[DFT-PBEsol] CsPtH2 [Cmcm]: Voigt–Reuss–Hill shear modulus = 6.94 GPa, E_Hill = 18.50 GPa, Poisson's ratio (Voigt–Reuss–Hill average) = 0.334, vL (polycrystal) = 2.092 km/s, polycrystalline transverse sound velocity = 1.045 km/s, Debye characteristic temperature from elastic data = 125.4 K
[optB86b-vdW] Zr₃S₂SeTe₃ [R3]: density of electronic states g(E) within roughly 0.2 eV on either side of the Fermi level = 0.221 states/eV per atom
[MACE-MPA-0 (machine-learned potential)] ordered Mg₀.₆Zn₀.₄O [C2/m]: volume per atom = 10 Å3/atom
[DFT-HSE06] Pd₄LuLaBa₂P₄ [C2/m]: formation energy per atom = -1.3 eV atom⁻¹
[DFT-r2SCAN] RbO₂Cl [Cmcm], [001], [100] shear strain component = +5.4% (remark: without LO-TO splitting): top zone-centre optical mode = 829 cm-1
[DFT-HSE06] AlZrSe [P4/nmm], at the lattice parameters of ZrGaSe: lowest Γ-point phonon frequency excluding acoustic modes (imaginary reported as negative) = 105.7 cm-1
[MACE-MPA-0 (machine-learned potential)] Cu2ZnGeTe4 [I-42m], -1.5% uniaxial strain along [110]: volume per atom = 28 Å3/atom
[DFT-r2SCAN] AgCuB₂S₄ [I4̄]: lowest Γ-point phonon frequency excluding acoustic modes (imaginary reported as negative) = 65.24 cm-1
[DFT-r2SCAN] InPdPtZr [Imm2]: a-axis lattice constant = 4.664 Å, cell parameter along the b axis = 4.659 Å, c-axis lattice parameter = 6.594 Å, density = 11.77 g/cm³, mean nearest-neighbour distance = 2.852 Å, mean interatomic distance between zirconium and its 8 nearest neighbouring atoms = 2.855 Å
[DFT-r2SCAN] SnCuHf [P6̄m2]: formation energy per atom = -0.2 eV atom⁻¹
[DFT-PBEsol] AlCuSe₂ [P4₂/m], +0.75% biaxial strain parallel to (001): lowest Γ-point phonon frequency excluding acoustic modes (imaginary reported as negative) = 37.42 cm-1
[DFT-PBEsol] Al₂SrS₄ [I422]: electron effective mass m* = 0.45 mₑ
[EAM (force field)] NiCoZr₂ [P2₁/m], under 4 GPa pressure (remark: doubtful: it relaxed to a cell whose proportions differ from the given one's by over 8%): lowest Γ-point phonon frequency excluding acoustic modes (imaginary reported as negative) = 47.08 cm-1
[DFT-r2SCAN] Ag3ZnIn2 [P4/mmm], on the lattice of Mg3ZnIn2: density of electronic states g(E) within roughly 0.2 eV on either side of the Fermi level = 0.332 states/eV per atom, polarization-averaged intraband plasma energy = 7.967 eV, ab-plane unscreened plasma frequency = 8.183 eV, ωp ∥ c = 7.516 eV, ⟨ρλ⟩ (orientational average) = 10.08 10⁻¹⁶ Ω m², ab-plane ρ × λ = 9.544 10⁻¹⁶ Ω m²
[DFT-HSE06] Li₂KRbSe₂ [P4mm] (remark: doubtful: it includes the strain energy of another functional's geometry): formation energy per atom = -1.3 eV atom⁻¹
[DFT (LDA)] PtSb₂ [Fm3̄m] (remark: doubtful): avg. Fermi velocity vF = 7.229 10⁵ m/s